DFT results

When Y₄ZnTe₃ [Cmmm, orthorhombic] is calculated with r2SCAN+rVV10, the enthalpy of formation is -1.28 eV atom⁻¹.
We ran r²SCAN on CaAg₂Al₂ [P4/nmm, tetragonal] and found that its Ca 3d PDOS at EF (states/eV/Ca atom) is 0.47, its Ag 4d PDOS at EF (states/eV/Ag atom) is 0.067 and its Al 3p PDOS at EF (states/eV/Al atom) is 0.63.
We ran r²SCAN on MgHgS2 [Cm] and found that its me* is 0.19 m₀.
We ran r2SCAN+rVV10 on C₃₀H₄₆ [P-1, triclinic] and found that its stiffness matrix element C24 is 2.3 GPa, its stiffness matrix element C25 is -2.0 GPa, its stiffness matrix element C26 is 3.2 GPa, its stiffness matrix element C34 is 3.9 GPa, its stiffness matrix element C35 is -4.6 GPa and its stiffness matrix element C36 is -1.5 GPa.